DFT results

Task: estimate the PBEsol + defect scattering theory result for interstitial Cl in TaSi2 (space group P6222) (remark: not checked against measurements; a host atom left its site as it relaxed; another form has nearly the same energy).
Answer: direction-averaged residual resistivity per atomic percent in the dilute limit 57.5 μΩ cm per at.%

Task: estimate the PBE0-D3(BJ)//ωB97X-D3(BJ) result for gas-phase dissociative attachment (e + Rh(O2CH) → O2CH + Rh⁻) (remark: not checked against measurements; an atom's spin-orbit lowering may be too small).
Answer: thermodynamic threshold (T = 0 K) 2.60 eV

Task: estimate the DFT (r2SCAN) result for an O atom (neighbours In at 2.10 Å (which has 4 O), In at 2.11 Å (6 O), In at 2.15 Å (5 O); 3.28 Å from the defect) at an O vacancy (charge +1; the missing O was bonded to 1 In and 2 Zn; nearest metals Zn at 1.7 Å, In at 2.2 Å, Zn at 2.3 Å, Zn at 3.7 Å and In at 4.0 Å) in low-density amorphous InGaZnO4 (5.24 g/cm³) (remark: a learned potential made the glass; this form is never the stable one in HSE06).
Answer: site-projected s spin magnetisation (PAW sphere) 0.008 electrons and n_p↑ − n_p↓ within the atomic PAW sphere 0.087 electrons

Task: estimate the r2SCAN+rVV10 result for wurtzite Al0.75Sc0.25N with La on 16.7% of the cation sites ((0001) film at -2% biaxial strain, one quasi-random Al28Sc12La8N48 cell) (remark: this method missed its lab check).
Answer: in-plane optical dielectric constant (perpendicular to c) 5.71 and ε∞ (E ∥ c) 5.83

Task: estimate the transition-state theory on rev-vdW-DF2//r2SCAN+rVV10 result for (benzene)(1,3-cyclohexadiene)ruthenium adsorbed on a full inhibitor layer of acetylacetone (enol) (bound by Hacac → C5H7O2* + ½ H2; 3.4 per nm²) on clean TiN(100) surface (1.78 nm² periodic slab, gas held at 10 Pa) (remark: not checked against measurements; its electronic state is in doubt; with estimated vibrations).
Answer: common logarithm of the fraction of sites occupied by the intact molecule at equilibrium at 250 °C, disregarding reactions -9.8

Q: What does r2SCAN+rVV10 give for Pd(110) + 18.7 Cl/nm² (adsorbed on the bare surface) (surface area of 0.86 nm² per cell) (remark: a rebuilt layer, which a real surface needn't reach; its electronic state is in doubt; r2SCAN+rVV10's magnetism here may be an artefact)?
A: The broken back-bond count per simulation cell is 44.

Q: What does HSE06//r2SCAN+rVV10 give for an a-HfO2 surface prepared with 6.7 OH per nm² and then dosed to an uptake of 6.7 HCl per nm² (surface area of 1.20 nm² per cell) (remark: a rebuilt layer, which a real surface needn't reach; one patch of a glass that a learned potential made)?
A: The energy of the highest occupied electronic state in the slab's upper half, with the vacuum level at zero is -8.14 eV and the lowest empty level of the top half of the slab, measured from vacuum is -2.75 eV.

Q: What does PBEsol ΔSCF on r2SCAN+rVV10 geometries give for a surface Mo atom (bonded to 10 Mo, and to Ge of the adsorbate; 0.1 Å above the adsorbate-free surface's top heavy atom) beside reacted GeH4 (split into GeH (on Mo) and 3 × H (on Mo)) on clean Mo(110) surface (areal coverage of 0.89 per square nanometer) (remark: its lab check passed, but had no case like this; other products may be lower)?
A: The Mo 3d5/2 binding energy (referenced to the Fermi level, calibrated to one measured line) is 227.75 eV and the Mo 3d5/2 chemical shift referenced to the substrate's own Mo 3d5/2 line is -0.15 eV.

Q: What does RPBE give for the jump of one host Al atom into a neighboring Al vacancy in CuAl (space group C2/m) (2.88 Å jump with fractional vector -0.12, 0, -0.5, from the 2d Al site to the 4i Al site whose nearest neighbor is Cu at 2.50 Å, cell with β = 125°) (remark: not checked against measurements)?
A: The energy barrier E_b is 0.09 eV and the energy barrier for the reverse jump is 0.62 eV.

Q: What does harmonic transition-state theory on optB88-vdW//rev-vdW-DF2 give for dissociation of adsorbed cyclo[C(C(C)(CH))CHCHC(CH2)CHCH] into cyclo[C(C(C)2)CHCHC(CH2)CHCH]* and H* on Ru(0001) (remark: the same calculation in rev-vdW-DF2 missed its lab check on barriers)?
A: The log10 of the forward rate coefficient in s⁻¹ at 200 °C is 8.6, the log10 of the forward rate coefficient in s⁻¹ at 300 °C is 9.4, the log10 of the forward rate coefficient in s⁻¹ at 400 °C is 10.0 and the log10 of the reverse reaction rate per site in s⁻¹ at unit coverages and 300 °C is 8.1.

Task: estimate the CCSD(T)//ωB97M-V result for the gas-phase reaction TiH4 + H2S → TiH3(SH) + H2 (remark: not checked against measurements; the reactants first form a complex; a lower saddle may have been missed; the barrier from the reactants' complex may be much higher).
Answer: one-step barrier height in enthalpy at 298 K with respect to the free reactants -36.1 kJ/mol

Task: estimate the DFT (r2SCAN) result for the t-WSi2(110)/Si-terminated 3C-SiC(111) coincidence interface containing interstitial C (area per solute 0.71 nm², supercell with 4:9 surface cells, rotation angle 0.2°, in-plane strains in SiC of -1.7% and -2.5%) (remark: not checked against measurements; an idealized interface, with no sites tried inside the SiC).
Answer: segregation energy at the most stable site, relative to an interstitial site in bulk WSi2 (negative = favourable) -4.72 eV

Q: What does transition-state theory on r2SCAN+rVV10 give for bis(ethylcyclopentadienyl)ruthenium adsorbed on a full inhibitor layer of butylphosphonic acid (bound by BuPO3H2 + OH* → PC4H10O3* + H2O; 5.4 per nm²), less one molecule per cell, on amorphous Al2O3 surface with an OH density of 7.2 nm⁻² (A = 1.11 nm² per cell) (remark: not checked against measurements; one patch of a glass that a learned potential made; the reference layer relaxed to a lower form; the slab has a lower form; with estimated vibrations)?
A: The Arrhenius activation energy for molecular desorption (250 °C) is 0.74 eV, the log10 of the desorption prefactor of the molecularly adsorbed species in s⁻¹ at 250 °C is 18.2, the log10[k_des,mol (s⁻¹)] at 150 °C is 9.4, the log10[k_des,mol (s⁻¹)] at 250 °C is 11.1 and the log10[k_des,mol (s⁻¹)] at 350 °C is 12.2.

Task: estimate the r2SCAN+rVV10 result for one tantalum atom on an unsupported 1H-MoS2 monolayer with two neighbouring columns of sulfur removed (remark: not checked against measurements; leaving the opening costs more; a lower state that displaces an atom of the sheet isn't counted).
Answer: barrier to cross the sheet from its most stable binding site 1.91 eV

Q: What does LAK on r2SCAN geometries give for an O atom (neighbours Zn at 1.81 Å (which has 3 O), Zn at 1.98 Å (4 O), Zn at 2.01 Å (4 O); 3.54 Å from the defect) at interstitial H (charge -1; as H on metal; nearest metals Zn at 1.6 Å, Zn at 1.8 Å, Zn at 2.6 Å, Ga at 2.9 Å and Zn at 3.2 Å) in a-GaZnO (Ga:Zn = 1:5) (remark: such values missed their lab check; a learned potential made the glass; usually not the lowest form at this charge; the sign means little, as η is near 1)?
A: The electric quadrupole coupling constant C_Q of the O-17 nucleus is 2.96 MHz and the electric-field-gradient (EFG) asymmetry η is 0.97.

Q: What does HSE06-D3(BJ)//r2SCAN+rVV10 give for the reaction Cu* + 2 Cl* + 2 CH4(g) → Cu vacancy + Cu(CH3)2(g) + 2 HCl(g) at a top Cu atom (originally bonded to 4 Cl) on CuCl2(001) slab (surface area of 1.67 nm² per cell) (remark: r2SCAN+rVV10 missed its lab check on which materials etch; a lower magnetic state may exist; its electronic state is in doubt)?
A: The overall reaction energy per removed atom is 6.80 eV.

Task: estimate the r2SCAN on PBEsol geometries result for a random distribution of interstitial hydrogen in RuAl (space group Pm-3m) (N_defects/N_sites = 11.8/100).
Answer: estimated relative weight of Ru states in the Fermi-level PDOS 100 %, estimated relative weight of Al states in the Fermi-level PDOS 0.0 % and estimated relative weight of H states in the Fermi-level PDOS 0.0 %

Q: What does r2SCAN molecular dynamics give for the recoil ejection of Si from the surface of Si(100)-(2×1) surface with all dimers doubly occupied by H (one per dimer atom) (kick along the outward normal to the Si atom, which has 4 Si-Si bonds to the surface and lies 2.61 Å below the highest atom, 1.18 nm² cell at 0 K) (remark: not checked against measurements)?
A: The estimated residual outward kinetic energy of Si after escape, for a recoil energy of 12.36 eV is 0.00 eV and the estimated residual outward kinetic energy of Si after escape, for a recoil energy of 13.04 eV is 1.00 eV.

Q: What does LAK on r2SCAN geometries give for an O atom (bonded to 1 In and 3 Zn; 2.51 Å from the defect) at interstitial H (charge -1; as H on metal; nearest metals Zn at 1.7 Å, Zn at 1.9 Å, In at 2.5 Å, Zn at 2.6 Å and Zn at 2.7 Å) in a-InZnO (In:Zn = 1:5) (remark: such values missed their lab check; a learned potential made the glass; usually not the lowest form at this charge)?
A: The electric quadrupole coupling constant C_Q of the O-17 nucleus is -2.25 MHz.

Q: What does RPBE//rev-vdW-DF2 give for the reaction SiCl3* → SiCl2* + Cl* on Mo/Si-terminated tetragonal MoSi2(110) (remark: the top lies below the separated reactants or products)?
A: The energy barrier for the surface reaction from the adsorbed initial state is -0.10 eV.

Q: What does RPBE give for a regular Si-Si bond near the interface of SiO2 on Si(001) (0.2 Å into the amorphous SiO2 from interface 2, total charge 0, reaction: Si-Si + H2 → Si-H + H-Si) (remark: one path at one site in one model; not checked against measurements)?
A: The reaction energy, ΔE is 0.36 eV.

Task: estimate the hybrid DFT (HSE06) result for a vacancy of As next to interstitial H in zinc-blende GaAs (space group F-43m) (charge -1, spin 1/2, about C1 symmetry, nucleus: As with 4 Ga at 2.44 to 2.49 Å, 2.49 Å from the atom with the most spin) (remark: this charge is never the stable one).
Answer: C_Q(⁷⁵As) -20.2 MHz, EFG asymmetry (V_xx − V_yy)/V_zz 0.76, integrated spin magnetization in the atom's Voronoi volume 0.078 electrons, l = 0 projected spin population in the atom's PAW sphere 0.008 electrons, N_p↑ − N_p↓ in the atom's PAW sphere 0.033 electrons and d-orbital spin population in the atom's PAW sphere 0.002 electrons

Task: estimate the ωB97X-D3(BJ) result for gaseous Si5H12⁻ (doublet, anion of: neopentasilane).
Answer: Hirshfeld charge of the silicon centre -0.18 e, least positive Hirshfeld charge on one silyl ligand -0.26 e, most positive Hirshfeld charge on one silyl ligand -0.16 e, Hirshfeld spin population on the central Si atom 0.32, lowest Hirshfeld spin population on one silyl ligand 0.03 and highest Hirshfeld spin population on one silyl ligand 0.30

Task: estimate the ωB97M-V//ωB97X-D3(BJ) result for gaseous ScCl3(OMe2) (name: trichloro(dimethyl ether)scandium) (remark: not checked against measurements).
Answer: vertical ionization potential 10.90 eV, adiabatic ionisation energy 9.96 eV, AEA 0.69 eV and negative-ion vertical detachment energy 1.42 eV

Task: estimate the RPBE on rescaled r2SCAN geometries result for P trapped at a vacancy in Ir (space group Fm-3m) (P next to 12 Ir) (remark: not checked against measurements; the small cell strains the interstitial, raising its energy).
Answer: ZPE-uncorrected E_bind(P_i–vacancy) with attraction taken as positive 3.34 eV and P–vacancy binding energy (relative to interstitial P, positive for attraction, with r2SCAN ZPE correction) 3.41 eV

Task: estimate the HISS result for Cl at an interstitial site in amorphous In-Ga-Zn oxide (In:Ga:Zn = 4:2:3 at. ratio) (Fermi level at the conduction band edge, relative to ½Cl2) (remark: a learned potential made the glass; not checked against measurements).
Answer: SD of E_form over sites (charge state -1) 0.46 eV

Task: estimate the RPBE//rev-vdW-DF2 result for the surface dissociation step SiClN(CH3)2* + * → SiN(CH3)2* + Cl* on Si/Ti-terminated Ti5Si3(0001) (remark: not checked against measurements; the program warned about an electronic state; its magnetic state may differ from rev-vdW-DF2's).
Answer: reaction energy with each species adsorbed separately -0.78 eV

Q: What does scalar-relativistic LDA give for an isolated pair of neutral V and Sb atoms (lowest electronic state found, head-on collision, by centre-of-mass energy) (remark: not checked against measurements)?
A: The apsis of the collision at 1000 eV is 0.609 Å and the apsis of the collision at 3000 eV is 0.4271 Å.

Task: estimate the CCSD(T)//ωB97X-D3(BJ) result for the dissociative (e,2e) reaction of gas-phase AlBr3(CO) leading to neutral AlBr2(CO) and the Br⁺ ion (remark: not checked against measurements).
Answer: thermodynamic threshold (T = 0 K) 16.06 eV

Q: What does LAK on r2SCAN geometries give for an O atom (bonded to 1 In and 2 Ga; to 2 In and 2 Ga without the defect; 2.54 Å from the defect) at an O vacancy (charge +2; the missing O was bonded to 1 In and 3 Ga; nearest metals In at 2.0 Å, Ga at 2.3 Å, Ga at 2.5 Å, Ga at 2.6 Å and Ga at 2.9 Å) in a-InGaO (In:Ga = 1:1) (remark: such values missed their lab check; a learned potential made the glass)?
A: The electric quadrupole coupling constant C_Q of the O-17 nucleus is -3.63 MHz.

Task: estimate the DFT-PBEsol result for wurtzite-type ZnO with beryllium substituted on 25% of the cation sites ((0001) film, ε_xx = ε_yy = +2%, single SQS cell (Zn36Be12O48)) (remark: not checked against measurements).
Answer: √(C_33^D/ρ) 6.66 km s⁻¹

Task: estimate the rev-vdW-DF2 result for one Au atom on free-standing pristine monolayer 1H-TaS2 (where it lands, in a periodic sheet of 48 atoms).
Answer: work function Φ from the vacuum level on the atom's side 5.70 eV